At the harmonic transition-state theory on rev-vdW-DF2 level, the reaction NiCp(NO)* → Ni(Cp)* + NO* on Ni-terminated δ-Ni2Si(100) (axes b < a < c) precovered with 2.9 N(CH3)2 per nm² (slab cell with a surface area of 1.05 nm²) (remark: this method missed its lab check on clean surfaces' barriers; the barrier may be too high, as the path starts above the reactants' lowest state; the layer rearranges into a higher form than its reference, and a lower one may exist; may be too fast, as any rise to the separated fragments isn't counted) shows a common logarithm of the reaction probability per surface collision from the gas phase at 300 °C, layer blocking not included of 0.0.
According to TASK, V_O near the SiO<sub>2</sub>/Si(110) interface (3.4 Å from interface 2 in a-SiO<sub>2</sub>, coordinated by 2 Si) (remark: one site in one model; the carrier is trapped on other atoms nearby; its rebonding leaves an atom further out short of a bond; the same calculation in HSE06 missed its lab check) has an effective correlation energy U_eff at charge state +1 of -1.54 eV.
According to HSE06 ΔSCF on r2SCAN+rVV10 geometries, a C atom (in C5HF6O2; bonded to O and 2 C) of reacted hexafluoroacetylacetone (enol) (split into C5HF6O2 (on Hf and O) and H (on O)) on bare, unpassivated (001) surface of the monoclinic polymorph of HfO<sub>2</sub> (adsorbed at a surface density of 0.95 × 10¹⁴ per cm²) (remark: not checked against measurements; the surface is metastable, as it has a lower form; other products may be lower) has a C 1s core-level shift (CLS) with respect to the C atom of the free Hhfac molecule that is bonded to O and 2 C and lies 1.31, 1.36 and 1.52 Å from its heavy neighbours of -2.68 eV.
According to HSE06+D3(BJ)//r2SCAN+rVV10, single-atom P on monolayer h-BN (remark: not checked against measurements; functionals disagree on its spin) has an adsorption energy relative to the free atom (negative = bound) of -0.171 eV.
According to r2SCAN, an O atom (bonded to 1 In, 1 Ga and 1 Zn; 3.31 Å from the defect) at an O vacancy (charge +2; the missing O was bonded to 1 In, 1 Ga and 1 Zn; nearest metals In at 2.2 Å, Ga at 2.5 Å, Zn at 2.7 Å, Zn at 2.7 Å and In at 3.5 Å) in amorphous In-Ga-Zn-O (In:Ga:Zn = 3:2:1) (remark: not checked against measurements; a learned potential made the glass; without the cell's charged background, about 0.2 eV higher per unit of positive charge; with the core hole its sign may differ) has an initial-state oxygen 1s core-electron binding energy minus its mean value in the film without defects of 0.25 eV and an O 1s binding energy shift in the initial-state approximation, relative to the same atom without the defect of -0.04 eV.
At the optB88-vdW//rev-vdW-DF2 level, the reaction Ir(CH2CHCH2)3* + O* → Ir(CH2CHCH2)2(CH2CHCH)* + OH* on Ir(211) precovered with 7.7 O per nm² (1.82 nm² cell) (remark: the same calculation in rev-vdW-DF2 missed its lab check on clean surfaces' barriers; a lower path, on which other bonds change too, may exist; it binds differently on the clean surface; the clean surface's cell may differ in width) shows a change in apparent activation energy relative to the clean surface, both measured from the gas phase of 3.88 eV.
According to r2SCAN, Si<sub>Zr</sub>–V<sub>O</sub> in monoclinic zirconium(IV) oxide (charge 0, at a 3-fold site of O, C1 symmetry, atom: the defect's Si, with 3 O as neighbours) has an on-site force constant along the stiffest axis (all other atoms fixed) of 24.9 eV/Å², a second-largest eigenvalue of the single-atom Hessian (all other atoms frozen) of 19.2 eV/Å² and an on-site force constant along the softest direction (all other atoms fixed) of 15.3 eV/Å².
At the HISS level, the point defect Tc<sub>Si</sub> in beta-trisilicon tetranitride (total magnetization (μB): 1 for q = 0, 0 for q = -1) (remark: such values missed their lab check) shows a lattice relaxation energy in charge state 0, starting from the relaxed structure of charge state -1 of 0.71 eV, a Huang–Rhys factor for lattice relaxation after the charge-state change -1 → 0, evaluated in charge state 0 of 12, an effective phonon energy ħΩ in charge state 0, along the 0/-1 configuration coordinate of 47 meV, a lattice relaxation energy in charge state -1, starting from the relaxed structure of charge state 0 of 0.73 eV, a Huang–Rhys factor for lattice relaxation after the charge-state change 0 → -1, evaluated in charge state -1 of 12 and an effective phonon energy ħΩ in charge state -1, along the 0/-1 configuration coordinate of 48 meV.
At the r2SCAN+rVV10 level, a single Au adatom on Al(111) under 3% of biaxial compression (remark: not checked against measurements) shows a lowest-barrier direction's hop activation energy of 0.124 eV and an exchange diffusion barrier with a surface atom of 0.574 eV.
At the r2SCAN+rVV10 level, the etch step Br2(g) → Br (on a further Ge) + Br (on a further Ge), with the surface's Ge-Ge and Ge-Ge parted, and Ge-H formed (the first reaction of Br2 near the Ge-Ge back bond of (*Ge)GeBr3) on hydrogen-terminated germanium (111) with one Ge-H bond per top-layer atom (A<sub>cell</sub> = 1.25 nm²) (remark: its k-points omit Γ, so the gap may be too wide) shows a position of the slab's highest filled level prior to reaction, with the vacuum level set to zero of -5.29 eV and a slab conduction band minimum (CBM) including surface states, relative to vacuum, before reaction of -3.80 eV.
According to PBEsol on rescaled r2SCAN geometries (VASP), substitutional Ga solute on the Au site at a coherent (111) twin boundary in gold [Fm-3m] (relative to the bulk site) (remark: not checked against measurements) has a site energy ΔE in a hexagonal (ABA) stacking environment, 0.0 Å from the central plane of the planar defect of -0.035 eV and a site energy at 2.4 Å from the fault center (cubic stacking) of -0.025 eV.
At the harmonic transition-state theory on RPBE//rev-vdW-DF2 level, HCOOH* → HCOO* + H* on Rh(211) precovered with 2.8 CH<sub>2</sub>CHCH<sub>2</sub>/nm² (slab cell with a surface area of 1.07 nm²) (remark: any barrier to entering the layer is left out) shows a common logarithm of the reaction probability per surface collision from the gas phase at 300 °C, layer blocking not included of -8.3.